Calculated properties

TiFe2Co5 (space group I4/mmm), (100) surface, 3.9 Å film by GGA-PBEsol (remark: doubtful) -> net magnetization 1.5 Bohr magnetons per atom